Calculated properties

r2SCAN gives an H atom (neighbours In at 1.82 Å (which has 4 O), In at 1.97 Å (5 O); nearest O at 2.50 and 2.70 Å) at an O vacancy holding one H (charge -1; as H on metal; the missing O was bonded to 4 In; nearest metals In at 2.0 Å, In at 2.2 Å, In at 2.3 Å, In at 2.4 Å and Zn at 3.3 Å) in In-Zn-O in the amorphous phase (In:Zn at. ratio 5:1) (remark: such values missed their lab check, which had only other elements; a learned potential made the glass; it may ionize in a larger cell; metals trap two of the electrons, and in HSE06 such forms are almost never as stable as charge +1) a C_Q(²H) of 0.060 MHz and an asymmetry η_Q of the quadrupole coupling tensor of 0.16. HSE06 on r2SCAN geometries gives an H atom (neighbours In at 1.85 Å (which has 5 O), In at 1.94 Å (6 O); nearest O at 2.44 and 2.57 Å) at interstitial H (charge -1; as H on metal; nearest metals In at 1.9 Å, In at 1.9 Å, Ga at 2.6 Å, In at 3.2 Å and Ga at 3.3 Å) in In-Ga-O in the amorphous phase (In:Ga at. ratio 2:1) (remark: such values missed their lab check, which had only other elements; a learned potential made the glass; usually not the lowest form at this charge; includes a lasting rearrangement of the glass) a C_Q(²H) of 0.076 MHz and an asymmetry η_Q of the quadrupole coupling tensor of 0.07. LAK on r2SCAN geometries gives an H atom (neighbours Zn at 1.62 Å (which has 3 O), In at 1.93 Å (4 O), In at 2.22 Å (3 O); nearest O at 2.50 and 2.55 Å) at an O vacancy holding one H (charge -1; as H on metal; the missing O was bonded to 3 In; nearest metals In at 1.7 Å, In at 1.7 Å, In at 2.2 Å, Zn at 3.1 Å and Zn at 3.3 Å) in amorphous InGaZnO4 of low density (4.75 g/cm³) (remark: such values missed their lab check, which had only other elements; a learned potential made the glass; it may ionize in a larger cell; metals trap two of the electrons, and in HSE06 such forms are almost never as stable as charge +1; the sign means little, as η is near 1) a C_Q(²H) of -0.053 MHz and an asymmetry η_Q of the quadrupole coupling tensor of 0.91. HSE06 on r2SCAN geometries predicts that an H atom (neighbours Ga at 1.53 Å (which has 3 O), In at 2.45 Å (5 O); nearest O at 2.28 and 2.48 Å) at an O vacancy holding two H (charge 0; as two H on metals; the missing O was bonded to 2 In and 2 Ga; nearest metals Ga at 1.8 Å, In at 2.3 Å, Ga at 2.5 Å, In at 2.6 Å and Ga at 3.5 Å) in In-Ga-O in the amorphous phase (In:Ga at. ratio 3:1) (remark: such values missed their lab check, which had only other elements; a learned potential made the glass) has a C_Q(²H) of 0.092 MHz and an asymmetry η_Q of the quadrupole coupling tensor of 0.10. r2SCAN predicts that an H atom (of a hydroxyl; nearest O at 1.002 and 1.64 Å; its O has Ga at 1.90 Å (which has 4 O), Ga at 1.95 Å (5 O)) at interstitial H (charge +1; as a hydroxyl; nearest metals Ga at 2.2 Å, Ga at 2.4 Å, Ga at 2.5 Å, In at 2.9 Å and Ga at 3.3 Å) in In-Ga-O in the amorphous phase (In:Ga at. ratio 1:2) (remark: such values missed their lab check, which had only other elements; a learned potential made the glass) has a C_Q(²H) of 0.185 MHz and an asymmetry η_Q of the quadrupole coupling tensor of 0.01. LAK on r2SCAN geometries gives an H atom (neighbours Ga at 1.58 Å (which has 3 O), Zn at 1.78 Å (4 O); nearest O at 2.38 and 2.61 Å) at an O vacancy holding two H (charge +2; as one H on metal and a hydroxyl; the missing O was bonded to 2 Ga and 2 Zn; nearest metals Ga at 1.7 Å, Ga at 2.3 Å, Zn at 2.4 Å, Zn at 2.5 Å and Ga at 3.5 Å) in Ga-Zn-O in the amorphous phase (Ga:Zn at. ratio 2:1) (remark: such values missed their lab check, which had only other elements; a learned potential made the glass) a C_Q(²H) of 0.096 MHz and an asymmetry η_Q of the quadrupole coupling tensor of 0.18. HSE06 on r2SCAN geometries gives an H atom (neighbours Ga at 1.65 Å (which has 2 O), Zn at 1.73 Å (3 O); nearest O at 2.62 and 2.63 Å) at an O vacancy holding one H (charge -1; as H on metal; the missing O was bonded to 2 Ga and 1 Zn; nearest metals Ga at 1.2 Å, Ga at 1.7 Å, Zn at 2.7 Å, Ga at 3.5 Å and Zn at 3.6 Å) in Ga-Zn-O in the amorphous phase (Ga:Zn at. ratio 1:1) (remark: such values missed their lab check, which had only other elements; a learned potential made the glass; metals trap two of the electrons) a C_Q(²H) of 0.082 MHz and an asymmetry η_Q of the quadrupole coupling tensor of 0.25. HSE06 on r2SCAN geometries predicts that an H atom (neighbours Ga at 1.60 Å (which has 4 O); nearest O at 2.78 and 2.80 Å) at an O vacancy holding one H (charge +1; as H on metal; the missing O was bonded to 1 In and 2 Ga; nearest metals Ga at 2.1 Å, In at 2.5 Å, Ga at 2.6 Å, Ga at 3.2 Å and Ga at 3.4 Å) in a-InGaZnO (In:Ga:Zn = 1:4:1) (remark: such values missed their lab check, which had only other elements; a learned potential made the glass) has a C_Q(²H) of 0.069 MHz and an asymmetry η_Q of the quadrupole coupling tensor of 0.03. r2SCAN predicts that an H atom (neighbours In at 2.01 Å (which has 5 O), In at 2.02 Å (4 O), In at 2.41 Å (5 O); nearest O at 2.80 and 2.81 Å) at an O vacancy holding one H (charge -1; as H on metal; the missing O was bonded to 3 In; nearest metals In at 2.0 Å, In at 2.1 Å, In at 2.3 Å, In at 3.1 Å and In at 3.3 Å) in a-InGaZnO (In:Ga:Zn = 4:1:1) (remark: such values missed their lab check, which had only other elements; a learned potential made the glass; metals trap two of the electrons, and in HSE06 such forms are almost never as stable as charge +1; includes a lasting rearrangement of the glass) has a C_Q(²H) of 0.041 MHz and an asymmetry η_Q of the quadrupole coupling tensor of 0.41. HSE06 on r2SCAN geometries predicts that an H atom (of a hydroxyl; nearest O at 0.999 and 1.68 Å; its O has Zn at 2.08 Å (which has 4 O), In at 2.15 Å (6 O), In at 2.32 Å (6 O)) at interstitial H (charge +1; as a hydroxyl; nearest metals In at 2.5 Å, Zn at 2.5 Å, Zn at 2.8 Å, In at 2.9 Å and In at 3.0 Å) in a-InGaZnO (In:Ga:Zn = 3:2:1) (remark: such values missed their lab check, which had only other elements; a learned potential made the glass) has a C_Q(²H) of 0.201 MHz and an asymmetry η_Q of the quadrupole coupling tensor of 0.06. LAK on r2SCAN geometries predicts that an H atom (of a hydroxyl; nearest O at 0.979 and 2.14 Å; its O has Ga at 1.90 Å (which has 4 O), In at 2.25 Å (6 O)) at interstitial H (charge -1; as a hydroxyl; nearest metals Ga at 2.5 Å, In at 2.6 Å, In at 2.6 Å, Ga at 2.6 Å and In at 3.1 Å) in a-InGaZnO (In:Ga:Zn = 3:1:1) (remark: such values missed their lab check, which had only other elements; a learned potential made the glass; metals trap two of the electrons, and in HSE06 such forms are almost never as stable as charge +1) has a C_Q(²H) of 0.252 MHz and an asymmetry η_Q of the quadrupole coupling tensor of 0.07. LAK on r2SCAN geometries predicts that an H atom (neighbours Ga at 1.67 Å (which has 4 O), Zn at 1.97 Å (3 O); nearest O at 2.65 and 2.73 Å) at an O vacancy holding one H (charge +1; as H on metal; the missing O was bonded to 1 Ga and 3 Zn; nearest metals Ga at 1.9 Å, Zn at 2.0 Å, Zn at 2.5 Å, Zn at 2.6 Å and Zn at 3.5 Å) in amorphous Ga-Zn oxide (Ga:Zn = 1:2) (remark: such values missed their lab check, which had only other elements; a learned potential made the glass) has a C_Q(²H) of 0.061 MHz and an asymmetry η_Q of the quadrupole coupling tensor of 0.12. HSE06 on r2SCAN geometries gives an H atom (of a hydroxyl; nearest O at 0.970 and 2.46 Å; its O has Zn at 2.07 Å (which has 4 O), In at 2.27 Å (6 O), In at 2.37 Å (6 O)) at interstitial H (charge +1; as a hydroxyl; nearest metals Zn at 2.4 Å, In at 2.7 Å, In at 2.7 Å, In at 2.8 Å and Zn at 2.9 Å) in a-InGaZnO (In:Ga:Zn = 2:1:2) (remark: such values missed their lab check, which had only other elements; a learned potential made the glass) a C_Q(²H) of 0.295 MHz and an asymmetry η_Q of the quadrupole coupling tensor of 0.02. r2SCAN gives an H atom (neighbours In at 1.81 Å (which has 5 O), In at 1.91 Å (4 O); nearest O at 2.62 and 2.63 Å) at interstitial H (charge -1; as H on metal; nearest metals In at 1.8 Å, In at 1.9 Å, In at 3.0 Å, In at 3.4 Å and Zn at 3.7 Å) in In-Zn-O in the amorphous phase (In:Zn at. ratio 2:1) (remark: such values missed their lab check, which had only other elements; a learned potential made the glass; usually not the lowest form at this charge; includes a lasting rearrangement of the glass) a C_Q(²H) of 0.060 MHz and an asymmetry η_Q of the quadrupole coupling tensor of 0.30. r2SCAN predicts that an H atom (neighbours Zn at 1.64 Å (which has 3 O), Ga at 1.76 Å (4 O); nearest O at 2.29 and 2.39 Å) at an O vacancy with one H 2.2 Å away (charge -1; as H on metal; the missing O was bonded to 2 Ga and 1 Zn; the metals nearest to the vacant site are Ga at 1.4 Å, Ga at 1.6 Å, Zn at 2.4 Å, Ga at 2.7 Å and Zn at 3.1 Å) in Ga-Zn-O in the amorphous phase (Ga:Zn at. ratio 5:1) (remark: such values missed their lab check, which had only other elements; a learned potential made the glass; metals trap two of the electrons) has a C_Q(²H) of 0.083 MHz and an asymmetry η_Q of the quadrupole coupling tensor of 0.13. r2SCAN predicts that an H atom (neighbours Zn at 1.61 Å (which has 3 O), Ga at 1.72 Å (4 O); nearest O at 2.29 and 2.53 Å) at an O vacancy holding one H (charge -1; as H on metal; the missing O was bonded to 1 In, 1 Ga and 2 Zn; nearest metals In at 1.6 Å, Ga at 1.6 Å, Zn at 2.5 Å, Ga at 2.9 Å and Zn at 2.9 Å) in a-InGaZnO (In:Ga:Zn = 1:1:2) (remark: such values missed their lab check, which had only other elements; a learned potential made the glass; metals trap two of the electrons, and in HSE06 such forms are almost never as stable as charge +1) has a C_Q(²H) of 0.066 MHz and an asymmetry η_Q of the quadrupole coupling tensor of 0.62.